Calculations on Ru(Ga) in alpha-GaN (charge +2, spin 1/2, about Cs symmetry, nucleus: Ru with 4 N at 1.88 to 1.93 Å, part of the defect and with the most spin) with HSE06 (remark: not checked against measurements) yield a quadrupolar coupling constant of ruthenium-101 of 174 MHz and an electric field gradient asymmetry parameter of 0.05.